Calculated properties

Q: What does ωB97M-V without VV10//ωB97X-D3(BJ) give for gaseous TeHPh (name: hydrido(phenyl)tellurium)?
A: The total dipole moment is 1.32 D.

Task: estimate the PBE0-D3(BJ)//ωB97X-D3(BJ) result for TaCl2Br3 → TaCl2Br2 + Br (gas phase) (remark: not checked against measurements).
Answer: BDE at 0 K 2.93 eV

Task: estimate the a collision-limit estimate on r2SCAN-D4//PBE0-D3(BJ) result for the gas-phase reaction Si2H6 → SiH2(SiH3) + H (remark: not checked against measurements).
Answer: log10 k_∞ (s⁻¹), upper bound, 200 °C -21.5, log10 k_∞ (s⁻¹), upper bound, 300 °C -14.7 and log10 k_∞ (s⁻¹), upper bound, 400 °C -9.9

Q: What does HSE06-D3(BJ)//r2SCAN+rVV10 give for the etch step *AlF3 + HF(g) → *AlF3-F + H (on 1 O) (HF splitting its H-F bond) on fluorinated α-Al2O3(1-102), with 8.2 terminal F and 8.2 bridging F per nm² (1.22 nm² cell) (remark: not checked against measurements; a surface atom is also pulled from its site; other bonds change too; the product isn't quite the equation's; the surface is metastable, as it has a lower form)?
A: The E_rxn (product minus isolated reactants) is -1.27 eV.